r2SCAN predicts that Cr_Ga in zinc-blende gallium phosphide (lowest formation energy configuration for each q) (remark: not checked against measurements) has a relaxation volume of the defect with charge -1, electron chemical potential at the VBM of 1.6 Å³, a trace of the relaxation volume tensor for q = -1, E_F at the CBM of 4.7 Å³, a lowest (most negative or least positive) strain derivative of the formation energy among defect orientations, (001) biaxial tension, charge state -1, Fermi level at the valence band maximum of -74 meV/%, an upper bound over defect orientations of the formation energy change per unit tensile biaxial strain in the (001) plane, charge -1, Fermi level at VBM of 22 meV/%, a lowest slope of formation energy vs. tensile strain among defect orientations, uniaxial stress along [110], charge -1, Fermi level at the valence band maximum of -36 meV/% and a formation energy change per unit tensile strain under [110] uniaxial stress, highest value over orientations, q = -1, E_F at the valence band maximum of 11 meV/%. HSE06 predicts that Ge_Ga-Zn_Ga in β-gallium oxide (C2/m, no. 12) (lowest formation energy configuration for each q) (remark: not checked against measurements) has a relaxation volume of the defect with charge 0 of 1.6 Å³, a rate of change of formation energy with (001) in-plane biaxial tensile strain at charge 0 of -27 meV/% and a formation energy change per unit tensile strain under [100] uniaxial stress, defect charge 0 of -8 meV/%. HSEsol predicts that S_As-V_Ga in CuAu-I ordered In0.5Ga0.5As (P-4m2, no. 115) (ordered alloy, lowest-energy configuration for each charge state) (remark: not checked against measurements) has a relaxation volume of the defect with charge -1, electron chemical potential at the VBM of -17.0 Å³, a trace of the relaxation volume tensor for q = -1, E_F at the CBM of -32.3 Å³, a dΔE_f/dε for (001) in-plane biaxial strain (positive in tension), q = -1, ε_F = 0 at the VBM of 58 meV/%, a minimum strain derivative of the defect formation energy over orientations, uniaxial tension along [100] of the tetragonal cell, charge state -1, Fermi level at the VBM of 22 meV/% and a max ∂E_form/∂ε for uniaxial stress along tetragonal [100], tension positive, maximum taken over orientations, charge state q = -1, ε_F = VBM of 35 meV/%. r2SCAN predicts that Li_Al-Li_Al in 2H-aluminum nitride (lowest formation energy configuration for each q) (remark: the pair may not be bound; not checked against measurements) has a relaxation volume of the defect with charge -3, electron chemical potential at the VBM of 7.8 Å³, a trace of the relaxation volume tensor for q = -3, E_F at the CBM of -12.5 Å³, a dΔE_f/dε for (001) in-plane biaxial strain (positive in tension), q = -3, ε_F = 0 at the VBM of -538 meV/%, a lowest slope of formation energy vs. tensile strain among defect orientations, uniaxial stress along [100], charge -3, Fermi level at the valence band maximum of -195 meV/% and a formation energy change per unit tensile strain under [100] uniaxial stress, highest value over orientations, q = -3, E_F at the valence band maximum of -190 meV/%. r2SCAN predicts that Al on Si's site next to Te on Si's site in diamond cubic Si (Fd-3m) (in its lowest form at each charge) has a relaxation volume of the defect with charge 0 of 16.3 Å³, a rate of change of formation energy with (001) in-plane biaxial tensile strain at charge 0 of -125 meV/%, a dE_f/dε for uniaxial stress ∥ [110] (ε > 0 in tension, q = 0, min. over orientations) of -78 meV/% and a maximum ∂E_form/∂ε over orientations, uniaxial tension along [110] with lateral relaxation, charge state 0 of -39 meV/%. HSE06 gives Ga_i in hexagonal germanium dioxide (in the energetically most favorable arrangement on its migration route) (remark: a rival form or path lies close; not checked against measurements) a relaxation volume of the defect with charge +3, electron chemical potential at the VBM of -1.5 Å³ and a trace of the relaxation volume tensor for q = +3, E_F at the CBM of 25.4 Å³. r2SCAN gives S_As-V_As in ZB gallium arsenide (in the energetically most favorable arrangement on its migration route) (remark: a rival form or path lies close; this method missed its lab check) a relaxation volume of the defect with charge -2, electron chemical potential at the VBM of -10.9 Å³ and a trace of the relaxation volume tensor for q = -2, E_F at the CBM of -46.4 Å³. r2SCAN (VASP) gives Al_Ag at the (111) CTB in cubic silver (Fm-3m, no. 225) a defect relaxation volume away from the fault, in the bulk-like region of -7.8 Å³. DD-r2SCAN predicts that B on Ga's site next to Fe on Ga's site in wurtzite GaN (P63mc) (in its lowest form at each charge) (remark: not checked against measurements) has a relaxation volume of the defect with charge -1, electron chemical potential at the VBM of -10.0 Å³, a trace of the relaxation volume tensor for q = -1, E_F at the CBM of -16.0 Å³, a dΔE_f/dε for (001) in-plane biaxial strain (positive in tension), q = -1, ε_F = 0 at the VBM of 215 meV/%, a lowest slope of formation energy vs. tensile strain among defect orientations, uniaxial stress along [100], charge -1, Fermi level at the valence band maximum of 45 meV/% and a formation energy change per unit tensile strain under [100] uniaxial stress, highest value over orientations, q = -1, E_F at the valence band maximum of 91 meV/%. DD-r2SCAN predicts that P_Ge-Sn_Ge in diamond-cubic germanium (Fd-3m, no. 227) (lowest formation energy configuration for each q) has a relaxation volume of the defect with charge +1, electron chemical potential at the VBM of 7.7 Å³, a trace of the relaxation volume tensor for q = +1, E_F at the CBM of 15.4 Å³, a dΔE_f/dε for (001) in-plane biaxial strain (positive in tension), q = +1, ε_F = 0 at the VBM of -46 meV/% and a rate of change of formation energy with axial tensile strain, stress applied along [110] only, charge +1, electron chemical potential at the valence band maximum of -23 meV/%. r2SCAN predicts that N_O-Sr_Zr in monoclinic zirconia (P21/c, no. 14) (lowest formation energy configuration for each q) (remark: not checked against measurements) has a relaxation volume of the defect with charge +3, electron chemical potential at the VBM of 13.7 Å³, a trace of the relaxation volume tensor for q = +3, E_F at the CBM of 14.1 Å³, a dΔE_f/dε for (001) in-plane biaxial strain (positive in tension), q = +3, ε_F = 0 at the VBM of -203 meV/% and a rate of change of formation energy with axial tensile strain, stress applied along [100] only, charge +3, electron chemical potential at the valence band maximum of -41 meV/%. r2SCAN gives Pb_Zn in zinc-blende ZnS (F-43m, no. 216) (lowest formation energy configuration for each q) (remark: not checked against measurements) a relaxation volume of the defect with charge +1, electron chemical potential at the VBM of 22.9 Å³, a trace of the relaxation volume tensor for q = +1, E_F at the CBM of 32.2 Å³, a dΔE_f/dε for (001) in-plane biaxial strain (positive in tension), q = +1, ε_F = 0 at the VBM of -90 meV/% and a rate of change of formation energy with axial tensile strain, stress applied along [110] only, charge +1, electron chemical potential at the valence band maximum of -46 meV/%.